Computed values

## gallium(III) nitride [P63mc], ordered substitutional alloy with Sc occupying 1/4 of the Ga sites, B4 parent lattice, cell formula Ga3ScN4, cell symmetry P3m1, total charge 0, complete (0001) planes of Sc, [0001] tensile test under uniaxial stress conditions
r2SCAN meta-GGA results
stored elastic energy at 1% elongation: 1.0 meV/atom
stored elastic energy at 2.5% elongation: 6.4 meV/atom
stored elastic energy at 5% elongation: 25.6 meV/atom
stored elastic energy at 7.5% elongation: 57.1 meV/atom
stored elastic energy at 10% elongation: 99.4 meV/atom
stored elastic energy at 12.5% elongation: 149.6 meV/atom

## aluminum nitride [P63mc], ordered substitutional alloy with B occupying 1/8 of the Al sites, wurtzite phase, neutral Al7BN8 cell with P3m1 symmetry, under uniaxial tensile stress in the [0001] direction
r2SCAN meta-GGA results
stored elastic energy at 8.8% elongation: 82.3 meV/atom

## gallium(III) arsenide [F-43m], ordered substitutional alloy with Al occupying 1/8 of the Ga sites, Ga7AlAs8 (F-43m), uncharged cell, stretched in the [111] direction with all other strains free to relax
r2SCAN meta-GGA results
stored elastic energy at 1% elongation: 1.0 meV/atom
stored elastic energy at 2.5% elongation: 6.2 meV/atom
stored elastic energy at 5% elongation: 23.7 meV/atom
stored elastic energy at 7.5% elongation: 51.0 meV/atom
stored elastic energy at 10% elongation: 86.7 meV/atom
stored elastic energy at 12.5% elongation: 128.4 meV/atom

## tungsten [Im-3m], under uniaxial strain perpendicular to (100), in-plane lattice parameters fixed
r2SCAN meta-GGA results
stored elastic energy at 1.2% elongation: 3.9 meV/atom
stored elastic energy at 3% elongation: 23.5 meV/atom
stored elastic energy at 6% elongation: 87.4 meV/atom
stored elastic energy at 9% elongation: 182.7 meV/atom
stored elastic energy at 12% elongation: 302.0 meV/atom
stored elastic energy at 15% elongation: 438.0 meV/atom